First-principles data

CH$_2$CHCHCHO(ads) → CH$_2$CHCHCO(ads) + H(ads) on the Ru(0001) surface
functional: rev-vdW-DF2
remark: this method missed its lab check
activation barrier from the adsorbed reactant: 0.23 eV

surface dissociation step B2(ad) → 2 B(ad) on molybdenum(321)
functional: r2SCAN+rVV10//rev-vdW-DF2
remark: the same calculation in rev-vdW-DF2 missed its lab check
activation barrier from the adsorbed reactant: 1.16 eV